## Ag substituting for Ni at the Σ5 (310)[001] symmetric tilt grain boundary in CsCl-type NiAl, most stable site, one solute atom per 0.78 nm²
DFT-r2SCAN results
shortest Ag-Al distance from the solute: 2.62 Å
shortest Ag-Ni distance from the solute: 2.88 Å
Voronoi volume of the Ag solute: 14.8 Å³